Calculated properties

HSE06 predicts that a (001) slab of LaCuIn2 (about 11 Å thick (on the ordered crystal's own axes)) has a calculated energy gap of 0.00 eV. HSE06 predicts that the (0 0 1) facet of ScNiAl2 (Cmcm, no. 63) (13.3 Å film) has a work function of 3.98 eV. GGA-PBEsol predicts that SnGe2SiSeS7 (P1) has an isotropic aggregate VP of 3.289 km/s, a polycrystalline shear wave velocity of 1.935 km/s and a Debye temperature (elastic) of 219.5 K. HSE06 predicts that the (1 0 0) facet of Ca2Pd2Cu (Fdd2, no. 43) (9.6 Å film) (remark: doubtful: it includes the strain energy of another functional's geometry) has a specific surface energy of 0.99 J m-2. r2SCAN+rVV10 predicts that Ag4TiSiTe6 (Cm, no. 8) (remark: doubtful: it includes the strain energy of another functional's geometry) has an Ag2TiTe3–Ag2SiTe3 mixing energy (Cmc21 endmembers as reference) of -2.208 meV per atom. rMGGAC predicts that RbCsAu4AsP (F222, no. 22) has a strong optical absorption onset E_onset at 10 μm⁻¹ of 1.716 eV, a reflectance (589 nm) of 38.69 %, a real part of the complex refractive index at 589 nm of 3.900, a real part of the complex refractive index at 193 nm of 1.448 and a k (193 nm) of 1.012. optPBE-vdW gives YScAg4 (P4/mmm, no. 123) an electronic density of states near the Fermi level (within about 0.4 eV) of 0.458 states/eV per atom. HSE06 predicts that the (1 1 0) facet of IrNi5 (C2/m, no. 12) (12.8 Å film) has a calculated energy gap of 0.00 eV.